DFT results

Within r²SCAN+rVV10, an antiparallel bilayer of SnSe2 in AbC AcB stacking (under a vertical pressure of 4 GPa, sites lettered from the bottom, anions in capitals) (remark: not checked against measurements) is found to have a calculated bandgap energy of 0.90 eV. HfO2:Si (Pca2₁, Si on 6.25% of cation sites) (film constrained in plane to the (111) net of the polar phase, biaxially strained by -1%, own lowest-energy orientation, alloy modeled by one Hf30Si2O64 SQS) was studied in HSE06 on r²SCAN+rVV10 geometries (remark: not checked against measurements), where its calculated bandgap energy (counting any defect levels) equals 6.01 eV. a brookite TiO2 supercell of 16 formula units with 1 Ti replaced by Mg and 1 O removed (space group P1, fully optimized lattice, most stable atomic arrangement found) was studied in HSE06 on r²SCAN+rVV10 geometries (remark: not checked against measurements; the brookite cell's phonons weren't tested), where its calculated bandgap energy equals 3.98 eV. a (111) superlattice composed of the perovskites SrTiO3 and SrZrO3 (unstressed stack of alternating 2- and 2-cation-plane slabs, Pc) was studied in DD-PBE0 on r²SCAN+rVV10 geometries (remark: not checked against measurements), where its calculated bandgap energy equals 4.29 eV. Within r²SCAN, Al,Sc-codoped m-ZrO2 (P21/c), 6.25% Al and 6.25% Sc per cation site, compensating V_O on 3.12% of O sites (cell and ions relaxed to zero stress, single Zr28Al2Sc2O62 SQS cell) (remark: not checked against measurements) is found to have a calculated bandgap energy (counting any defect levels) of 4.00 eV. Within HSE06 on r²SCAN+rVV10 geometries, an antiparallel bilayer of H-MoTe2 in AbA BaB stacking (sites labeled bottom to top, uppercase for anions and lowercase for cations) (remark: not checked against measurements) is found to have a calculated bandgap energy of 1.45 eV. polar orthorhombic (Pca2_1) HfO2, Al on 12.5% of cation sites, Ti on 6.25% of cation sites, compensating O vacancies on 3.12% of O sites (cell and ions relaxed to zero stress, single Hf26Al4Ti2O62 SQS cell) was studied in HSE (remark: not checked against measurements; the polar phase is strongly distorted), where its calculated bandgap energy (counting any defect levels) equals 4.69 eV. Within DD-PBE0 on r²SCAN+rVV10 geometries, perovskite SrTiO3 with 1 Sc for Ti and 1 F for O in 8 formula units (lowest arrangement found, stress-free, space group Cm) (remark: not checked against measurements) is found to have a calculated bandgap energy of 3.52 eV. (Ca, Ti)-codoped w-AlN with Ca on 8.33% and Ti on 8.33% of cation sites ((0001) film, +1% biaxial strain, one Al40Ca4Ti4N48 SQS) was studied in HSE06 on r²SCAN+rVV10 geometries (remark: this method missed its lab check), where its calculated bandgap energy (counting any defect levels) equals 2.96 eV. (Ca, Ti)-codoped w-GaN with Ca on 8.33% and Ti on 8.33% of cation sites (cell and ions relaxed to zero stress, single Ga40Ca4Ti4N48 SQS cell) was studied in r²SCAN (remark: the same calculation in HSE06 missed its lab check), where its calculated bandgap energy (counting any defect levels) equals 2.04 eV. Ba2 Hf1 O4 (I4/mmm) was studied in HSE06 on r²SCAN+rVV10 geometries, where its calculated bandgap energy equals 4.90 eV. Within HSE06 on r²SCAN+rVV10 geometries, In/Nb-codoped HfO2 in the antipolar Pbca phase, 6.25 cation% In and 6.25 cation% Nb (cell and ions relaxed to zero stress, single Hf28In2Nb2O64 SQS cell) (remark: not checked against measurements) is found to have a calculated bandgap energy (counting any defect levels) of 4.73 eV. Within DFT-LDA, (Ca, Ti)-codoped w-AlN with Ca on 8.33% and Ti on 8.33% of cation sites (cell and ions relaxed to zero stress, single Al40Ca4Ti4N48 SQS cell) (remark: the same calculation in HSE06 missed its lab check) is found to have a calculated bandgap energy (counting any defect levels) of 1.71 eV. non-polar orthorhombic (Pbcn) HfO2 with Ta on 12.5% of the cation sites and charge-compensating vacancies on 3.12% of the cation sites (cell and ions relaxed to zero stress, single Hf27Ta4O64 SQS cell) was studied in r²SCAN+rVV10 (remark: not checked against measurements), where its calculated bandgap energy (counting any defect levels) equals 4.59 eV. a single layer of SnS-type SnTe (biaxial strain of -1%, optimized from a polar starting geometry) was studied in r²SCAN (remark: not checked against measurements), where its calculated bandgap energy equals 0.84 eV. Within HSE06 on r²SCAN+rVV10 geometries, bismuth-doped Hf0.5Zr0.5O2 in the polar Pca2_1 phase, Bi on 12.5% of cation sites with compensating V_O on 3.12% of O sites (unstressed, one Hf14Zr14Bi4O62 SQS, uniform polarization inversion, polar → tetragonal → reversed polar) is found to have a calculated bandgap energy (at the transition state) of 3.26 eV.